Computed values

We ran DFT (r2SCAN) on CuScSi (10-10) (P-62m) (d_slab = 11.0 Å) (remark: doubtful: it includes the strain energy of another functional's geometry) and found that its E_surf is 1.92 J/m2.

When β-Ga2O3 (100) (d_slab = 17.9 Å) is calculated with PBE+D4 (remark: doubtful: it includes the strain energy of another functional's geometry), the E_surf is 0.83 J/m2.

When hexagonal ZnSe (11-20) (d_slab = 4.0 Å) is calculated with DFT (LDA), the E_surf is 0.51 J/m2. In the lab, ZnSe (F-43m) shows a surface energy of 0.6 J/m² ((110) face, fracture energy, fracture experiments).

We ran DFT (PBE) on the (0001) surface of α-quartz SiO2 (P3221) (5.4 Å film) (remark: doubtful: it includes the strain energy of another functional's geometry) and found that its E_surf is 2.25 J/m2. In experiments on SiO2 (quartz, P3121), the mean surface energy is 0.78 J/m² (powder).

When the (0001) surface of beta-MoSi2 (P6222) (8.8 Å film) is calculated with DFT (PBE) (remark: doubtful: it includes the strain energy of another functional's geometry), the E_surf is 2.02 J/m2.

We ran PW91 on PdNiLi4As4 (100) (C2/m) (d_slab = 6.3 Å) (remark: doubtful: it includes the strain energy of another functional's geometry) and found that its E_surf is 0.28 J/m2.

When ordered Ge0.5Si0.5O2 (010) (P21212) (d_slab = 7.0 Å) is calculated with DFT (PBE), the E_surf is 1.20 J/m2.

When Al3Rh (111) (Pm-3m) (d_slab = 11.1 Å) is calculated with WC (remark: doubtful: it includes the strain energy of another functional's geometry), the E_surf is 0.77 J/m2.

When the (010) surface of CdZn2O3 (Imm2) (20.4 Å film) is calculated with SevenNet-0 (machine-learned potential), the E_surf is 0.80 J/m2.

We ran DFT (PBEsol) on the (100) surface of GaAlP2 (P-4m2) (9.7 Å film) (remark: doubtful: it includes the strain energy of another functional's geometry) and found that its E_surf is 0.98 J/m2.

When ordered RuGe0.5Si0.5 (100) (P21) (d_slab = 4.8 Å) is calculated with DFT (PBE), the E_surf is 1.66 J/m2.

When Mg2Ge3O8 (100) (C2/m) (d_slab = 14.6 Å) is calculated with rigid-ion Morse (force field), the E_surf is 0.94 J/m2.

When CdBaSbF (100) (P4/nmm) (d_slab = 7.0 Å) is calculated with PBE+D3(BJ) (remark: doubtful: it includes the strain energy of another functional's geometry), the E_surf is 0.70 J/m2.

When FeB-type HfSi (001) (d_slab = 10.4 Å) is calculated with WC (remark: doubtful: it includes the strain energy of another functional's geometry), the E_surf is 2.60 J/m2.

We ran DFT (PBE) on GeSiN2O (001) (P21) (d_slab = 9.7 Å) and found that its E_surf is 1.44 J/m2.

When AlB2P3 (11-20) (P3m1) (d_slab = 8.5 Å) is calculated with RPBE (remark: doubtful: it includes the strain energy of another functional's geometry), the E_surf is 0.78 J/m2.

When CuNi2Co2 (001) (Immm) (d_slab = 18.6 Å) is calculated with EAM (force field), the E_surf is 2.28 J/m2.

We ran PET-OMAD-S (machine-learned potential) on ordered AlAs0.25Sb0.75 (11-20) (R3m) (d_slab = 4.3 Å) and found that its E_surf is 0.55 J/m2.

When VScSi4 (110) (F222) (d_slab = 6.3 Å) is calculated with vdW-DF-C09 (remark: doubtful: it includes the strain energy of another functional's geometry), the E_surf is 2.13 J/m2.

We ran DFT (PBEsol) on the (100) surface of PtGe2 (Pnnm) (8.6 Å film) and found that its E_surf is 1.68 J/m2.

We ran AM05 on In3P2Sb (010) (Imm2) (d_slab = 19.4 Å) (remark: doubtful: it includes the strain energy of another functional's geometry) and found that its E_surf is 0.63 J/m2.

We ran DFT (LDA) on ordered TlCl0.5Br0.5 (11-20) (R-3m) (d_slab = 6.8 Å) (remark: doubtful: it includes the strain energy of another functional's geometry) and found that its E_surf is 0.30 J/m2.

When GaScO3 (100) (Pnma) (d_slab = 5.4 Å) is calculated with DFT (PBE), the E_surf is 1.26 J/m2.

When NbTiGeSi3 (100) (C2) (d_slab = 4.2 Å) is calculated with PET-OMAD-S (machine-learned potential), the E_surf is 1.68 J/m2.

When WNbB2 (010) (Amm2) (d_slab = 9.6 Å) is calculated with DFT (PBE) (remark: doubtful: it includes the strain energy of another functional's geometry), the E_surf is 3.86 J/m2.

When the (11-20) surface of WTiC2 (P-6m2) (3.6 Å film) is calculated with DFT (PBEsol), the E_surf is 2.27 J/m2.

When the (001) surface of TiO2 (Pnma) (18.0 Å film) is calculated with DFT (PBE) (remark: doubtful: it includes the strain energy of another functional's geometry), the E_surf is 0.64 J/m2. In the lab, TiO2 (rutile, P42/mnm) shows a mean surface energy of 2.2 J/m² (anhydrous surface).

When PtRu2 (001) (Immm) (d_slab = 16.5 Å) is calculated with r²SCAN+D3(BJ)-ATM (remark: doubtful: it includes the strain energy of another functional's geometry), the E_surf is 3.64 J/m2.

We ran DFT (LDA) on beta-Ge3N4 (0001) (P63/m) (d_slab = 4.7 Å) (remark: doubtful: it includes the strain energy of another functional's geometry) and found that its E_surf is 2.35 J/m2.

We ran DFT (PBEsol) on AlGaNP (11-20) (R3m) (d_slab = 8.6 Å) and found that its E_surf is 0.45 J/m2.

When the (110) surface of Fe2CoNiB2 (Fmm2) (5.3 Å film) is calculated with PET-OMat-S (machine-learned potential), the E_surf is 2.51 J/m2.

When the (110) surface of L10 FeNi (P4/mmm) (3.5 Å film) is calculated with DFT (PBEsol), the E_surf is 2.71 J/m2.